Q: What does DFT-r2SCAN give for the (001) surface plane of KZrF5 (potassium zirconium fluoride) (No. 71) (13.7 Å slab)?
A: The surface energy γ is 0.17 J m-2.

Task: estimate the r²SCAN+rVV10 result for the (11-20) surface plane of intermetallic Co3Cu (No. 166) (6.1 Å slab) (remark: doubtful: it includes the strain energy of another functional's geometry).
Answer: surface energy γ 2.70 J m-2

Q: What does DFT-HSE06 give for the (010) surface plane of intermetallic BaCaZn (No. 12) (8.8 Å slab) (remark: doubtful: it includes the strain energy of another functional's geometry)?
A: The surface energy γ is 0.41 J m-2.

Q: What does LDA+U give for the (100) surface of YNiF5 (C2/c) (8.1 Å film) (remark: not the ground state; doubtful: it includes the strain energy of another functional's geometry)?
A: The surface energy γ is 0.99 J m-2.

Task: estimate the HISS+SOC result for the (100) surface plane of intermetallic HfAuAg (No. 129) (5.1 Å slab) (remark: doubtful: it includes the strain energy of another functional's geometry).
Answer: surface energy γ 1.74 J m-2

Task: estimate the DFT-PBEsol result for the (100) surface plane of SrRhCoSi2 (strontium rhodium cobalt silicide) (No. 119) (4.0 Å slab).
Answer: surface energy γ 1.67 J m-2

Q: What does DFT-PBEsol give for the (11-20) surface of Au2CuSn3 (P6322) (7.4 Å film)?
A: The surface energy γ is 0.79 J m-2.

Q: What does DFT-HSE06 give for the (10-11) surface plane of Nb3N2 (niobium nitride) (No. 167) (8.7 Å slab) (remark: doubtful: it includes the strain energy of another functional's geometry)?
A: The surface energy γ is 2.49 J m-2.

Q: What does BEEF-vdW give for the (100) surface of CsYbI3 (Pnma) (8.6 Å film) (remark: doubtful: it includes the strain energy of another functional's geometry)?
A: The surface energy γ is 0.22 J m-2.

Q: What does vdW-DF-cx give for the (010) surface of Sr2ZnNBi (P21/m) (6.3 Å film) (remark: doubtful: it includes the strain energy of another functional's geometry)?
A: The surface energy γ is 0.99 J m-2.

Q: What does DFT-HSE06 give for the (110) surface plane of intermetallic CaPb (No. 123) (20.1 Å slab) (remark: doubtful: it includes the strain energy of another functional's geometry)?
A: The surface energy γ is 0.49 J m-2.

Task: estimate the DFT-r2SCAN result for the (11-20) surface of BaPtTeO6 (P312) (5.3 Å film) (remark: doubtful: the cells may differ in a second way, such as a distortion that only some of them made, so their differences needn't come from the stated change).
Answer: surface energy γ 1.24 J m-2

Q: What does DFT-PBEsol give for the (101) surface plane of intermetallic Rh4NiIn5 (No. 123) (9.2 Å slab)?
A: The surface energy γ is 1.93 J m-2.

Task: estimate the optB88-vdW result for the (010) surface plane of intermetallic TiV4Cr (No. 12) (10.4 Å slab) (remark: doubtful: it includes the strain energy of another functional's geometry).
Answer: surface energy γ 2.55 J m-2

Task: estimate the HISS result for the (100) surface plane of ordered Mg0.6Hg0.4Se (No. 119) (4.3 Å slab) (remark: doubtful: it includes the strain energy of another functional's geometry).
Answer: surface energy γ 0.31 J m-2

Q: What does DFT-HSE06 give for the (110) surface of PdAuIn2 (Fm-3m) (11.7 Å film) (remark: doubtful: it includes the strain energy of another functional's geometry)?
A: The surface energy γ is 0.56 J m-2.